r2SCAN meta-GGA run on Sc2CuSi2 [C2/m] finished: bulk modulus B = 115 GPa